Calculated properties

amorphous Ga-Zn oxide (Ga:Zn = 1:2), 84 O atoms, defect-free, quenched sample 2
functional: r²SCAN with semicore states
remark: such values missed their lab check; a learned potential made the glass
absolute oxygen-17 quadrupolar coupling C_Q averaged over all oxygen atoms: 3.68 MHz
mean abs(C_Q) of ¹⁷O (39 sites, O–metal CN = 3): 4.84 MHz
mean abs(C_Q) of ¹⁷O (44 sites, O–metal CN = 4): 2.63 MHz

InGaZnO4 in a low-density amorphous state at 5.24 g/cm³, 96 O atoms, pristine, quenched model 7
functional: LAK on r²SCAN geometries
remark: such values missed their lab check; a learned potential made the glass
absolute oxygen-17 quadrupolar coupling C_Q averaged over all oxygen atoms: 3.87 MHz
mean abs(C_Q) of ¹⁷O (67 sites, O–metal CN = 3): 4.50 MHz
mean abs(C_Q) of ¹⁷O (29 sites, O–metal CN = 4): 2.43 MHz

amorphous In-Ga-Zn oxide (In:Ga:Zn = 10:1:1), 105 O atoms, defect-free, quenched sample 4
functional: HSE06 on r²SCAN geometries
remark: such values missed their lab check; a learned potential made the glass
absolute oxygen-17 quadrupolar coupling C_Q averaged over all oxygen atoms: 3.32 MHz
mean abs(C_Q) of ¹⁷O (40 sites, O–metal CN = 3): 4.96 MHz
mean abs(C_Q) of ¹⁷O (65 sites, O–metal CN = 4): 2.32 MHz

amorphous multicomponent oxide with In, Ga and Zn cations in a mole ratio of 2:3:1, 102 O atoms, pristine, quenched model 2
functional: r²SCAN with semicore states
remark: such values missed their lab check; a learned potential made the glass
absolute oxygen-17 quadrupolar coupling C_Q averaged over all oxygen atoms: 4.17 MHz
mean abs(C_Q) of ¹⁷O (64 sites, O–metal CN = 3): 5.04 MHz
mean abs(C_Q) of ¹⁷O (37 sites, O–metal CN = 4): 2.63 MHz

amorphous multicomponent oxide with In, Ga and Zn cations in a mole ratio of 3:1:1, defect-free
functional: r²SCAN with semicore states
remark: such values missed their lab check; a learned potential made the glass
mean absolute C_Q(¹⁷O), avg. of 4 quenched samples: 3.27 MHz
lowest per-sample mean magnitude of the ¹⁷O nuclear quadrupole coupling constant C_Q across 4 quenched samples: 3.06 MHz
largest site-averaged ¹⁷O C_Q magnitude among 4 quenched models: 3.48 MHz
scatter (1σ) of the mean size of the quadrupole coupling C_Q of ¹⁷O (over 4 quenched samples): 0.18 MHz
mean size of the quadrupole coupling C_Q of ⁶⁷Zn (mean over 4 quenched samples): 22.5 MHz
mean size of the quadrupole coupling C_Q of ⁶⁷Zn (lowest of 4 quenched samples): 19.9 MHz

amorphous multicomponent oxide with In, Ga and Zn cations in a mole ratio of 2:1:1, 99 O atoms, pristine, quenched model 7
functional: LAK on r²SCAN geometries
remark: such values missed their lab check; a learned potential made the glass
absolute oxygen-17 quadrupolar coupling C_Q averaged over all oxygen atoms: 3.52 MHz
mean abs(C_Q) of ¹⁷O (54 sites, O–metal CN = 3): 4.40 MHz
mean abs(C_Q) of ¹⁷O (45 sites, O–metal CN = 4): 2.47 MHz

amorphous In-Ga-Zn oxide (In:Ga:Zn = 3:1:2), 96 O atoms, defect-free, quenched sample 3
functional: HSE06 on r²SCAN geometries
remark: such values missed their lab check; a learned potential made the glass
absolute oxygen-17 quadrupolar coupling C_Q averaged over all oxygen atoms: 3.36 MHz
mean abs(C_Q) of ¹⁷O (36 sites, O–metal CN = 3): 4.76 MHz
mean abs(C_Q) of ¹⁷O (60 sites, O–metal CN = 4): 2.52 MHz

a-In2O3, defect-free
functional: LAK on r²SCAN geometries
remark: such values missed their lab check; a learned potential made the glass
mean absolute C_Q(¹⁷O), avg. of 4 quenched samples: 2.88 MHz
lowest per-sample mean magnitude of the ¹⁷O nuclear quadrupole coupling constant C_Q across 4 quenched samples: 2.73 MHz
largest site-averaged ¹⁷O C_Q magnitude among 4 quenched models: 3.07 MHz
scatter (1σ) of the mean size of the quadrupole coupling C_Q of ¹⁷O (over 4 quenched samples): 0.14 MHz

a-In-Zn-O (cation ratio In:Zn = 1:1), 90 O atoms, pristine, quenched model 3
functional: LAK on r²SCAN geometries
remark: such values missed their lab check; a learned potential made the glass
absolute oxygen-17 quadrupolar coupling C_Q averaged over all oxygen atoms: 2.36 MHz
mean abs(C_Q) of ¹⁷O (8 sites, O–metal CN = 3): 3.24 MHz
mean abs(C_Q) of ¹⁷O (79 sites, O–metal CN = 4): 2.25 MHz
mean abs(C_Q) of ¹⁷O (3 sites, O–metal CN = 5): 3.09 MHz

a-Ga-Zn-O (cation ratio Ga:Zn = 1:5), 78 O atoms, pristine, quenched model 1
functional: r2SCAN meta-GGA
remark: such values missed their lab check; a learned potential made the glass
absolute oxygen-17 quadrupolar coupling C_Q averaged over all oxygen atoms: 2.99 MHz
mean abs(C_Q) of ¹⁷O (24 sites, O–metal CN = 3): 4.47 MHz
mean abs(C_Q) of ¹⁷O (53 sites, O–metal CN = 4): 2.34 MHz

a-In-Ga-O (cation ratio In:Ga = 1:1), 108 O atoms, pristine, quenched model 2
functional: r2SCAN meta-GGA
remark: such values missed their lab check; a learned potential made the glass
absolute oxygen-17 quadrupolar coupling C_Q averaged over all oxygen atoms: 4.03 MHz
mean abs(C_Q) of ¹⁷O (64 sites, O–metal CN = 3): 4.98 MHz
mean abs(C_Q) of ¹⁷O (44 sites, O–metal CN = 4): 2.65 MHz

amorphous In-Ga-Zn oxide (In:Ga:Zn = 2:1:2), 91 O atoms, defect-free, quenched sample 2
functional: r2SCAN meta-GGA
remark: such values missed their lab check; a learned potential made the glass
absolute oxygen-17 quadrupolar coupling C_Q averaged over all oxygen atoms: 3.04 MHz
mean abs(C_Q) of ¹⁷O (29 sites, O–metal CN = 3): 4.58 MHz
mean abs(C_Q) of ¹⁷O (61 sites, O–metal CN = 4): 2.34 MHz